First-principles data

r²SCAN run on Na3AuTe2 in I4132, on the lattice of Ag3AuTe2 (remark: doubtful) finished: m_h* (harmonic average over directions) = 1.143 m_0